[r²SCAN] Y8InSn5 [I-4]: electrons per atom (filled shells, Sn 5s) = 1.4, band centre from the Fermi level (filled shells, Sn 5s) = -7.10 eV, electrons per atom (filled shells, Sn 5p) = 3.2, band centre from the Fermi level (filled shells, Sn 5p) = -1.69 eV
[r²SCAN] La2NiCuC [P4/mmm]: electrons per atom (filled shells, Cu 3d) = 9.7, band centre from the Fermi level (filled shells, Cu 3d) = -3.02 eV, electrons per atom (filled shells, C 2p) = 3.3, band centre from the Fermi level (filled shells, C 2p) = -3.23 eV
[r²SCAN] Rh2ZrGe [Cmcm]: electrons per atom (filled shells, Ge 4p) = 2.8, band centre from the Fermi level (filled shells, Ge 4p) = -4.00 eV
[r²SCAN] tantalum(V) oxide [Pbam]: electrons per atom (filled shells, Ta 5d) = 2.3, band centre from the valence band top (filled shells, Ta 5d) = -3.71 eV, electrons per atom (filled shells, O 2p) = 4.9, band centre from the valence band top (filled shells, O 2p) = -2.51 eV
[r²SCAN] KCuTiS3 [P21/m]: electrons per atom (filled shells, K 3p) = 6.0, band centre from the valence band top (filled shells, K 3p) = -14.19 eV, electrons per atom (filled shells, Cu 3d) = 9.6, band centre from the valence band top (filled shells, Cu 3d) = -2.71 eV, electrons per atom (filled shells, Ti 3d) = 2.6, band centre from the valence band top (filled shells, Ti 3d) = -3.31 eV
[r2SCAN+rVV10] CsCuHg2Cl8 [P-1]: electrons per atom (filled shells, Cs 5p) = 6.0, band centre from the valence band top (filled shells, Cs 5p) = -6.29 eV, electrons per atom (filled shells, Cu 3d) = 9.2, band centre from the valence band top (filled shells, Cu 3d) = -2.93 eV, electrons per atom (filled shells, Hg 5d) = 9.9, band centre from the valence band top (filled shells, Hg 5d) = -5.72 eV
[r²SCAN] Zr4V3Mn5 [Amm2]: electrons per atom (filled shells, Zr 4d) = 3.2, band centre from the Fermi level (filled shells, Zr 4d) = -1.73 eV, electrons per atom (filled shells, V 3d) = 3.9, band centre from the Fermi level (filled shells, V 3d) = -1.64 eV, electrons per atom (filled shells, Mn 3d) = 5.7, band centre from the Fermi level (filled shells, Mn 3d) = -2.29 eV
[r²SCAN] Hf2In2C [R-3m]: electrons per atom (filled shells, C 2p) = 3.3, band centre from the Fermi level (filled shells, C 2p) = -3.72 eV
[r²SCAN] SrRhGa3 [I4mm]: electrons per atom (filled shells, Rh 4d) = 8.5, band centre from the Fermi level (filled shells, Rh 4d) = -2.35 eV, electrons per atom (filled shells, Ga 4s) = 1.2, band centre from the Fermi level (filled shells, Ga 4s) = -6.23 eV, electrons per atom (filled shells, Ga 4p) = 2.2, band centre from the Fermi level (filled shells, Ga 4p) = -2.88 eV
[r2SCAN+rVV10] Cs3RbAg2Sb2 [Pm]: electrons per atom (filled shells, Sb 5s) = 1.7, band centre from the valence band top (filled shells, Sb 5s) = -8.03 eV, electrons per atom (filled shells, Sb 5p) = 4.5, band centre from the valence band top (filled shells, Sb 5p) = -0.86 eV
[r2SCAN+U] Ba3MgPu2O9 [P-3m1]: electrons per atom (filled shells, Ba 5p) = 5.9, band centre from the valence band top (filled shells, Ba 5p) = -11.36 eV, electrons per atom (filled shells, Pu 6d) = 1.7, band centre from the valence band top (filled shells, Pu 6d) = -3.30 eV, electrons per atom (filled shells, Pu 5f) = 4.7, band centre from the valence band top (filled shells, Pu 5f) = -1.69 eV
[r²SCAN] Ta3Ru4Zn [Pmmm]: electrons per atom (filled shells, Ta 5d) = 3.8, band centre from the Fermi level (filled shells, Ta 5d) = -3.89 eV, electrons per atom (filled shells, Ru 4d) = 7.4, band centre from the Fermi level (filled shells, Ru 4d) = -3.51 eV, electrons per atom (filled shells, Zn 3d) = 10, band centre from the Fermi level (filled shells, Zn 3d) = -7.50 eV
[r²SCAN] CoNi4Pd3 [I4/mmm]: electrons per atom (filled shells, Co 3d) = 7.6, band centre from the Fermi level (filled shells, Co 3d) = -3.05 eV, electrons per atom (filled shells, Ni 3d) = 8.8, band centre from the Fermi level (filled shells, Ni 3d) = -2.08 eV, electrons per atom (filled shells, Pd 4d) = 9.3, band centre from the Fermi level (filled shells, Pd 4d) = -3.43 eV
[r²SCAN] La2Pt4SnGe3 [P-4m2]: electrons per atom (filled shells, Sn 5s) = 1.3, band centre from the Fermi level (filled shells, Sn 5s) = -8.02 eV, electrons per atom (filled shells, Sn 5p) = 2.6, band centre from the Fermi level (filled shells, Sn 5p) = -3.71 eV, electrons per atom (filled shells, Ge 4s) = 1.4, band centre from the Fermi level (filled shells, Ge 4s) = -9.16 eV
[r²SCAN] ordered Hg1.75Cd0.25H3 [P-1]: electrons per atom (filled shells, Hg 5d) = 10, band centre from the Fermi level (filled shells, Hg 5d) = -6.87 eV, electrons per atom (filled shells, Cd 4d) = 10, band centre from the Fermi level (filled shells, Cd 4d) = -9.07 eV, electrons per atom (filled shells, H 1s) = 1.0, band centre from the Fermi level (filled shells, H 1s) = -7.16 eV
[r²SCAN] Sr2CaSn8 [C2/m]: electrons per atom (filled shells, Sn 5s) = 1.6, band centre from the Fermi level (filled shells, Sn 5s) = -6.94 eV, electrons per atom (filled shells, Sn 5p) = 2.8, band centre from the Fermi level (filled shells, Sn 5p) = -2.51 eV